First-principles data

According to DFT-PBE, Si3GeO8 in Cm (remark: doubtful: it includes the strain energy of another functional's geometry) has an energy of formation of -2.2 eV/atom. According to DFT-PBEsol, hexagonal dipalladium silicide (-2% biaxial strain in the (0001) plane) has a density of states within about 0.2 eV of the Fermi level of 0.211 states/eV per atom. According to rev-vdW-DF2, BaPd2P2 in I4/mmm (started as C2/m) has a calculated band gap of 0.0 eV. According to DFT-PBE, C4CrLu2Mn in Pmmn, no. 59 has a volume of 11 Å³/atom. At the DFT (r2SCAN) level, Ti3Bi in P63/mmc shows an energy of formation of -0.1 eV/atom. According to PBE+D3, LaBiAl2O6 in P42/mcm (remark: doubtful: it includes the strain energy of another functional's geometry) has an energy of formation of -2.8 eV/atom. At the DFT-PBEsol level, CaO2SeZr in P4/mmm, no. 123 (remark: doubtful) shows a hole mass (harmonic mean over directions) of 1.633 m_e. At the DFT-PBE level, Ge2Mn6ScSn4 in P6/mmm, no. 191 shows a density of states within about 0.4 eV of the Fermi level of 0.553 states/eV per atom, a spin polarisation near the Fermi level of -10.64 % and a largest spin moment on one atom of 2.139 μB.